{"compound": "Cu", "space_group": "Fm-3m", "system": "substitutional F-F pair on Cu sites, 108-site supercell, 2.45 Å apart, on lattice sites 2.53 Å apart, sharing no host neighbours", "method": "PBEsol on rescaled r2SCAN geometries", "remark": "the same calculation in r2SCAN missed its lab check on indium's pairs in Cu and Ag", "binding energy (positive if they attract) [eV]": 0.530}